| Crystal | Case | Theory | Remark | Binding energy of occupied level 18, counted from the highest, with levels of like energy grouped [eV] | Binding energy of occupied level 19, counted from the highest, with levels of like energy grouped [eV] | Binding energy of occupied level 20, counted from the highest, with levels of like energy grouped [eV] | Binding energy of occupied level 21, counted from the highest, with levels of like energy grouped [eV] | Binding energy of occupied level 22, counted from the highest, with levels of like energy grouped [eV] | Binding energy of occupied level 23, counted from the highest, with levels of like energy grouped [eV] |
|---|---|---|---|---|---|---|---|---|---|
| gaseous As(NEtMe)2(OH) | name: bis(ethylmethylamino)(hydroxy)arsine | G0W0@ωB97X-D3(BJ)//ωB97X-D3(BJ) | not checked against measurements | 20.3 | 21.8 | 22.1 | 23.9 | 27.7 | 30.5 |